PBEsol+SOC predicts that tetragonal Ag2EuSi2 (I4/mmm) (-1.6% isotropic strain within the (110) plane) has a D(E) averaged from about 0.2 eV below to about 0.2 eV above E_F of 1.118 states/eV per atom, a maximum local spin moment of 6.397 Bohr magnetons and a highest atom-resolved orbital moment m_L in absolute value of 0.511 Bohr magnetons. r²SCAN gives hexagonal Pt2Si3 (P6_3/mmc) (uniaxially strained by +1% along [11-20]) a D(E) averaged from about 0.2 eV below to about 0.2 eV above E_F of 0.253 states/eV per atom, a strain energy per atom of 0.547 meV per atom and a uniaxial tensile stress (negative in compression) of 1.162 GPa. PBEsol+SOC gives tetragonal Pd2NpSi2 (I4/mmm) (+2.4% isotropic strain within the (110) plane) (remark: not the ground state) a D(E) averaged from about 0.2 eV below to about 0.2 eV above E_F of 1.471 states/eV per atom, a maximum local spin moment of 3.125 Bohr magnetons and a highest atom-resolved orbital moment m_L in absolute value of 3.096 Bohr magnetons. rSCAN predicts that tetragonal BiIn (P4/mmm) (4 GPa) has a D(E) averaged from about 0.2 eV below to about 0.2 eV above E_F of 0.532 states/eV per atom.